IrKCsF6 (P312), recoil-free γ-ray resonance absorption by iridium-193 by DFT-r2SCAN → isomer shift against Ir metal (Ir) -1.68 mm/s
Pt2IrMo (Pmm2), recoil-free γ-ray resonance absorption by iridium-193 by DFT-r2SCAN → isomer shift against Ir metal (Ir) 0.31 mm/s